Simulation summary

SrCaZnSn (F-43m); r2SCAN; σ_abs/V for a small spherical nanoparticle in water at λ = 400–700 nm 21 μm²/μm³; σ_abs/V for a small spherical nanoparticle in water at λ = 700–1350 nm 5.3 μm²/μm³
rubidium lead plutonium bromide (RbPb₂PuBr₈) (#10); r2SCAN+U; Rb 4p orbital occupancy per atom 6.0; occupied Rb 4p band centre relative to the VBM -9.63 eV; Pb 6s orbital occupancy per atom 2.0; occupied Pb 6s band centre relative to the VBM -6.91 eV; Pb 6p orbital occupancy per atom 1.3; Pu 6d orbital occupancy per atom 1.8